Computed values

When the (100) face of GeSi$_5$ (#119) (H-passivated thin film, t = 7.8 Å) is calculated with DFT (PBEsol), the electron affinity is 3.58 eV.
When the (010) face of Cd$_2$ZnSeTe$_2$ (#44) (8.7 Å slab) is calculated with DFT (LDA), the electron affinity is 4.25 eV.
We ran PBE0@PBE on the (010) face of AlTaO$_4$ (#60) (17.1 Å slab) and found that its electron affinity is 2.77 eV.
We ran DFT (PBE) on an atomically thin sheet of ZrSSe and found that its electron affinity is 5.19 eV.